{"formula": "cubic titanium(IV) carbide", "case": "+2% [111] uniaxial strain", "xc": "HISS", "lowest optical phonon at the zone centre (negative if imaginary) [cm⁻¹]": 506.2}